Computed values

Calculations on Mo5 V2 W2 in P-1 with r2SCAN meta-GGA (remark: metallic, and in good metals electrons carry most of the heat) yield a K/G of 2.25, a longitudinal sound velocity vL of 6.06 km s⁻¹, a transverse sound velocity of 3.20 km s⁻¹, a mean sound velocity vm of 3.58 km s⁻¹, a ΘD of 430 K and a minimal lattice thermal conductivity (k_min) of 1.1 W m⁻¹ K⁻¹. Calculations on Mn1 Ti2 V3 in R-3m with r2SCAN meta-GGA (remark: metallic, and in good metals electrons carry most of the heat) yield a K/G of 3.23, a longitudinal sound velocity vL of 6.51 km s⁻¹, a transverse sound velocity of 3.05 km s⁻¹, a mean sound velocity vm of 3.43 km s⁻¹, a ΘD of 422 K and a minimal lattice thermal conductivity (k_min) of 1.2 W m⁻¹ K⁻¹. With r2SCAN meta-GGA, we obtain for V5 W7 in C2/m (remark: metallic, and in good metals electrons carry most of the heat) a K/G of 2.88, a longitudinal sound velocity vL of 5.17 km s⁻¹, a transverse sound velocity of 2.52 km s⁻¹, a mean sound velocity vm of 2.83 km s⁻¹, a ΘD of 344 K and a minimal lattice thermal conductivity (k_min) of 0.94 W m⁻¹ K⁻¹. With r2SCAN meta-GGA, we obtain for Ir1 Nb8 in Fmmm (remark: metallic, and in good metals electrons carry most of the heat) a K/G of 3.32, a longitudinal sound velocity vL of 5.30 km s⁻¹, a transverse sound velocity of 2.46 km s⁻¹, a mean sound velocity vm of 2.77 km s⁻¹, a ΘD of 318 K and a minimal lattice thermal conductivity (k_min) of 0.85 W m⁻¹ K⁻¹.